DFT results

Formula, Symmetry, System, Functional, Result
TiTeSe4, Cmmm, at a pressure of 1.5 GPa, DFT (PBEsol), DOS within ~0.2 eV of E_F 0.309 states/eV per atom
ZrMoN2, P-3m1, -2% uniaxial strain along [1-100], DFT (PBE), DOS within ~0.2 eV of E_F 0.318 states/eV per atom; mean carrier speed at the Fermi energy 3.461 10⁵ m/s; strain energy per atom 5.229 meV per atom; uniaxial stress σ (positive in tension) -7.619 GPa
rock-salt VN, Fm-3m, -, DFT (PBEsol), DOS within ~0.2 eV of E_F 0.794 states/eV per atom; mean carrier speed at the Fermi energy 4.560 10⁵ m/s
YRh2Si2, I4/mmm, -, DFT (PBEsol), DOS within ~0.2 eV of E_F 0.425 states/eV per atom
CdSnSeTe, P-6m2, -, PBEsol+D3, DOS within ~0.2 eV of E_F 0.206 states/eV per atom
Ti2SiGe, P2/m, -, DFT (PBE), DOS within ~0.2 eV of E_F 0.594 states/eV per atom; mean carrier speed at the Fermi energy 3.360 10⁵ m/s
HfOTe, P3m1, -, LAK, DOS within ~0.2 eV of E_F 0.147 states/eV per atom
MnCo, P-6m2, -1.5% uniaxial strain parallel to [0001], DFT (r2SCAN), DOS within ~0.2 eV of E_F 1.256 states/eV per atom; mean carrier speed at the Fermi energy 3.223 10⁵ m/s; strain energy per atom 3.633 meV per atom; uniaxial stress σ (positive in tension) -7.668 GPa
Hf3Zr4Sn, Pmm2, -, r2SCAN+rVV10, DOS within ~0.2 eV of E_F 0.879 states/eV per atom
SrScSn2Si2, Amm2, -0.5% (001) biaxial strain, revTPSS, DOS within ~0.2 eV of E_F 0.425 states/eV per atom
AgCu2Sn, F-43m, -, DFT (PBEsol), DOS within ~0.2 eV of E_F 0.224 states/eV per atom; mean carrier speed at the Fermi energy 11.90 10⁵ m/s
RhAgSi2, Pmn21, at a pressure of 6 GPa, DFT (r2SCAN), DOS within ~0.2 eV of E_F 0.299 states/eV per atom